Calculated properties

Formula, System, Functional, Remark, Result
P2/c InTaO4(110) on Pnma YAlO3(100), -, r²SCAN+rVV10, -, interfacial work of separation 1.65 J m⁻²; shortest film–substrate distance 2.15 Å; interface dipole potential step ΔV 1.03 eV
LaC2 in contact with 4H-SiC (000-1), -, r²SCAN with HSE06 band edges, this method failed its lab check, n-SBH 2.04 eV; p-SBH 1.09 eV
film of GaF3 (10-14) on BaSnF6 (01-12), -, r²SCAN+rVV10, -, interfacial work of separation 1.13 J m⁻²; shortest film–substrate distance 1.89 Å; interface dipole potential step ΔV 2.13 eV
GaAsP (12.5% P)/Ge grown on Ge(110), -, HSE06 + spin-orbit coupling, this method failed a lab check: barrier for electrons, conduction-band edge of Ge above that of GaAs0.875P0.125 -0.055 eV
film of Si2N2O (110) on cubic C (100), -, r²SCAN+rVV10, -, interfacial work of separation 3.45 J m⁻²; shortest film–substrate distance 1.49 Å; interface dipole potential step ΔV -0.49 eV
Li(110) on BaO-ended BaZrO3(001) (cubic perovskite structure), -, r²SCAN+rVV10 with HSE06 band edges, -, n-SBH 0.70 eV
zinc substitution for gallium at the NiAl(001)/GaAs(001) interface, areal density 1.56 × 10¹⁴ cm⁻², r2SCAN meta-GGA, a nearly equal site gives another shift; the reference site may not be converged; a lone dopant may differ; an idealized interface; this method failed its lab check on Si and Ge, segregation energy from bulk GaAs -0.61 eV
ML ZrS2/TaC (100) interface, -, r²SCAN+rVV10 with HSE06 band edges, "this method failed a lab check: a barrier's change between two contacts, against spectra", n-SBH 0.311 eV; p-SBH 1.675 eV
film of Sb (0001) on K2S (111), -, r²SCAN+rVV10, this method failed a lab check: work of separation, interfacial work of separation 0.22 J m⁻²
film of fcc Co (111) on NiO (100), -, r²SCAN+rVV10, this method failed a lab check: work of separation, interfacial work of separation 1.89 J m⁻²
Fm-3m HfN(100) on Fm-3m Mg2Ge(111), -, r²SCAN+rVV10, -, shortest film–substrate distance 2.17 Å; interface dipole potential step ΔV -0.59 eV
4H-SiC–amorphous Ta0.8Sc0.2O1.97N0.22 interface, -, r²SCAN with hybrid band edges, a learned potential made the glass, valence band offset (hole barrier) 1.542 eV
film of Mo (110) on Sr2GeSe4 (100), -, r²SCAN+rVV10 with HSE06 band edges, this method failed a lab check: a barrier's change between two metals on one substrate, n-SBH 0.70 eV; p-SBH 1.94 eV
Si0.4375Ge0.5625/Si0.9375Ge0.0625 on Si0.75Ge0.25(001), -, HSE06 + spin-orbit coupling, -, conduction-band edge of Si0.9375Ge0.0625 above that of Si0.4375Ge0.5625 -0.308 eV; valence-band edge of Si0.4375Ge0.5625 above that of Si0.9375Ge0.0625 0.432 eV; computed band gap of Si0.4375Ge0.5625 0.854 eV; computed band gap of Si0.9375Ge0.0625 0.978 eV
H as an interstitial at the interface of Y3Si5(0001) on Si(111), 1.3×10¹⁴ per cm², r2SCAN meta-GGA, an idealized interface; this method failed its lab check, "electron Schottky barrier height 0.09 eV; φB,p 0.69 eV"
GaAs–amorphous AlScO3 interface, -, dielectric-dependent PBE0, a learned potential made the glass; this method failed its lab check, computed forbidden gap width of the dielectric 6.532 eV